Compound & System & Functional & Remark & Shortest C-Al distance from the solute [Å] & Voronoi volume of the C solute [Å³] \\
\hline
interstitial C at the Al-terminated θ-CuAl$_{2}$(001)/N-terminated WC-type TaN(0001) coincidence interface & solute at its lowest-energy site, one per 1.08 nm², with TaN strained 0.1% and -3.7% to fit a 3:15 surface-cell match at 15° rotation & r2SCAN & an idealized interface, with no sites tried inside the TaN & 1.92 & 11.8 \\